We ran DFT-PBEsol on orthorhombic RuNb2 in Fmmm, #69 and found that its volume per atom is 16.2 Å³ per atom.
We ran SevenNet-l3i5 (machine-learned potential) on ZrTi3Pd12 in P-3m1 and found that its volume per atom is 15.5 Å³ per atom.
When tetragonal Sc2GeO2 in I4/mmm, #139 is calculated with DFT-PBEsol, the volume per atom is 15.5 Å³ per atom.
We ran OFR2 on La2PbSnO6 in R3 and found that its volume per atom is 16.0 Å³ per atom.
We ran N12 on InPd4Sb3 in Imm2 and found that its volume per atom is 19.8 Å³ per atom.
When monoclinic CoFe5Ti7 in Cm, #8 is calculated with DFT-PBEsol, the volume per atom is 13.2 Å³ per atom.
When monoclinic W5Mo7Nb2 in Pm, #6 is calculated with PET-MAD-S 1.6 (machine-learned potential), the volume per atom is 16.1 Å³ per atom.
We ran r2SCAN+SOC on Zn3S2Se in Cmc21 and found that its volume per atom is 20.6 Å³ per atom.